scalar-relativistic r2SCAN gives an isolated pair of neutral Fe and Te atoms (lowest electronic state found, relative to the separate atoms) (remark: not checked against measurements) a pair potential V(r) at r = 0.7 Å of 644.5 eV, a pair potential V(r) at r = 0.8 Å of 397.6 eV, a pair potential V(r) at r = 0.9 Å of 252.9 eV, a pair potential V(r) at r = 1 Å of 162.3 eV, a pair potential V(r) at r = 1.1 Å of 102.4 eV and a pair potential V(r) at r = 1.2 Å of 65.37 eV. scalar-relativistic LDA gives an isolated neutral In–Os atom pair (lowest-energy electronic solution found, vs. two non-interacting atoms) (remark: not checked against measurements) a pair potential V(r) at r = 0.4 Å of 8190.0 eV, a pair potential V(r) at r = 0.45 Å of 5666.3 eV, a pair potential V(r) at r = 0.5 Å of 4042.4 eV, a pair potential V(r) at r = 0.6 Å of 2207.7 eV, a pair potential V(r) at r = 0.7 Å of 1262.2 eV and a pair potential V(r) at r = 0.8 Å of 738.0 eV. scalar-relativistic Hartree-Fock predicts that an isolated neutral Sr–Re atom pair (lowest-energy electronic solution found, vs. two non-interacting atoms) (remark: not checked against measurements) has a pair potential V(r) at r = 0.35 Å of 9653.0 eV, a pair potential V(r) at r = 0.4 Å of 6636.6 eV, a pair potential V(r) at r = 0.45 Å of 4675.8 eV, a pair potential V(r) at r = 0.5 Å of 3318.8 eV, a pair potential V(r) at r = 0.6 Å of 1746.3 eV and a pair potential V(r) at r = 0.7 Å of 999.4 eV. scalar-relativistic Hartree-Fock gives an isolated neutral Ne–Te atom pair (lowest-energy electronic solution found, vs. two non-interacting atoms) (remark: not checked against measurements) a pair potential V(r) at r = 0.2 Å of 9399.3 eV, a pair potential V(r) at r = 0.25 Å of 5791.2 eV, a pair potential V(r) at r = 0.3 Å of 3834.2 eV, a pair potential V(r) at r = 0.35 Å of 2676.8 eV, a pair potential V(r) at r = 0.4 Å of 1915.2 eV and a pair potential V(r) at r = 0.45 Å of 1384.9 eV. scalar-relativistic PBE0 predicts that an isolated neutral P–Xe atom pair (lowest-energy electronic solution found, vs. two non-interacting atoms) (remark: not checked against measurements) has a pair potential V(r) at r = 2 Å of 3.825 eV, a pair potential V(r) at r = 2.2 Å of 2.119 eV, a pair potential V(r) at r = 2.4 Å of 1.487 eV, a pair potential V(r) at r = 2.6 Å of 1.158 eV, a pair potential V(r) at r = 2.8 Å of 0.638 eV and a pair potential V(r) at r = 3 Å of 0.343 eV. scalar-relativistic Hartree-Fock gives an isolated neutral Ne–I atom pair (lowest-energy electronic solution found, vs. two non-interacting atoms) (remark: not checked against measurements) a pair potential V(r) at r = 1.8 Å of 4.860 eV, a pair potential V(r) at r = 2 Å of 2.596 eV, a pair potential V(r) at r = 2.2 Å of 1.375 eV, a pair potential V(r) at r = 2.4 Å of 0.721 eV, a pair potential V(r) at r = 2.6 Å of 0.373 eV and a pair potential V(r) at r = 2.8 Å of 0.191 eV. scalar-relativistic r2SCAN predicts that an isolated neutral Y–Pb atom pair (lowest-energy electronic solution found, vs. two non-interacting atoms) (remark: not checked against measurements; lacks spin-orbit coupling, which matters here) has a pair potential V(r) at r = 1.8 Å of 12.19 eV, a pair potential V(r) at r = 2 Å of 4.678 eV, a pair potential V(r) at r = 2.2 Å of 1.063 eV, a pair potential V(r) at r = 2.4 Å of -0.612 eV and a pair potential V(r) at r = 2.6 Å of -1.517 eV. scalar-relativistic r2SCAN predicts that an isolated pair of neutral Cr and Zn atoms (lowest electronic state found, relative to the separate atoms) (remark: not checked against measurements) has a pair potential V(r) at r = 0.25 Å of 7777.8 eV, a pair potential V(r) at r = 0.3 Å of 5031.7 eV, a pair potential V(r) at r = 0.35 Å of 3440.6 eV, a pair potential V(r) at r = 0.4 Å of 2442.2 eV, a pair potential V(r) at r = 0.45 Å of 1689.1 eV and a pair potential V(r) at r = 0.5 Å of 1186.1 eV. scalar-relativistic Hartree-Fock predicts that an isolated neutral Ne–Tl atom pair (lowest-energy electronic solution found, vs. two non-interacting atoms) (remark: not checked against measurements; lacks spin-orbit coupling, which matters here) has a pair potential V(r) at r = 0.9 Å of 163.9 eV, a pair potential V(r) at r = 1 Å of 106.7 eV, a pair potential V(r) at r = 1.1 Å of 69.87 eV, a pair potential V(r) at r = 1.2 Å of 45.66 eV, a pair potential V(r) at r = 1.3 Å of 29.66 eV and a pair potential V(r) at r = 1.4 Å of 19.44 eV. scalar-relativistic PBE0 gives a single gas-phase pair of neutral Cr atoms (lowest-energy electronic solution found, vs. two non-interacting atoms) (remark: not checked against measurements) a pair potential V(r) at r = 0.2 Å of 10709.7 eV, a pair potential V(r) at r = 0.25 Å of 6563.3 eV, a pair potential V(r) at r = 0.3 Å of 4196.5 eV, a pair potential V(r) at r = 0.35 Å of 2812.9 eV, a pair potential V(r) at r = 0.4 Å of 1974.8 eV and a pair potential V(r) at r = 0.45 Å of 1439.8 eV. scalar-relativistic LDA predicts that an isolated neutral Li–Mn atom pair (lowest-energy electronic solution found, vs. two non-interacting atoms) (remark: not checked against measurements) has a pair potential V(r) at r = 1.3 Å of 4.320 eV, a pair potential V(r) at r = 1.4 Å of 3.018 eV, a pair potential V(r) at r = 1.5 Å of 2.040 eV, a pair potential V(r) at r = 1.6 Å of 1.281 eV, a pair potential V(r) at r = 1.8 Å of 0.215 eV and a pair potential V(r) at r = 2 Å of -0.386 eV. scalar-relativistic r2SCAN gives an isolated neutral Kr–Te atom pair (lowest-energy electronic solution found, vs. two non-interacting atoms) (remark: not checked against measurements) a pair potential V(r) at r = 0.3 Å of 10980.7 eV, a pair potential V(r) at r = 0.35 Å of 7508.8 eV, a pair potential V(r) at r = 0.4 Å of 5228.5 eV, a pair potential V(r) at r = 0.45 Å of 3700.4 eV, a pair potential V(r) at r = 0.5 Å of 2709.8 eV and a pair potential V(r) at r = 0.6 Å of 1565.0 eV. scalar-relativistic ωB97M-V gives an isolated pair of neutral He and Ag atoms (lowest electronic state found, relative to the separate atoms) (remark: not checked against measurements) a pair potential V(r) at r = 0.7 Å of 71.11 eV, a pair potential V(r) at r = 0.8 Å of 44.26 eV, a pair potential V(r) at r = 0.9 Å of 28.00 eV, a pair potential V(r) at r = 1 Å of 17.82 eV, a pair potential V(r) at r = 1.1 Å of 11.40 eV and a pair potential V(r) at r = 1.2 Å of 7.356 eV. scalar-relativistic PBE0 predicts that an isolated neutral Zr–Pd atom pair (lowest-energy electronic solution found, vs. two non-interacting atoms) (remark: not checked against measurements) has a pair potential V(r) at r = 2.2 Å of -2.715 eV. scalar-relativistic MP2 predicts that an isolated neutral N–Na atom pair (lowest-energy electronic solution found, vs. two non-interacting atoms) (remark: not checked against measurements; less sure, as one determinant describes the pair poorly) has a pair potential V(r) at r = 2 Å of -0.383 eV. scalar-relativistic LDA predicts that an isolated neutral He–Ni atom pair (lowest-energy electronic solution found, vs. two non-interacting atoms) (remark: not checked against measurements) has a pair potential V(r) at r = 0.05 Å of 11065.0 eV, a pair potential V(r) at r = 0.07 Å of 6962.4 eV, a pair potential V(r) at r = 0.1 Å of 4095.0 eV, a pair potential V(r) at r = 0.125 Å of 2872.6 eV, a pair potential V(r) at r = 0.15 Å of 2112.4 eV and a pair potential V(r) at r = 0.2 Å of 1233.1 eV.